{"formula": "amorphous SiO2 with 4.1 OH per nm²", "case": "band of the umbrella of CH3 bonded to C (mixed with the wag of CH2 bonded to C and N; 2 modes per cell) at the reacting site before the step O-H* + (O)2Hf(NEtMe)2* → (O)3Hf(NEtMe)* + HNEtMe (earlier: Hf(NEtMe)4 binds at O-H and loses NEtMe as HNEtMe, then the grafted group loses NEtMe as HNEtMe to another O-H), 1.5 nm² cell", "xc": "r2SCAN+rVV10", "remark": "such values missed their lab check in r2SCAN+rVV10; one small patch, and a learned potential made the glass", "harmonic wavenumber (intensity-weighted mean) [cm-1]": 1390}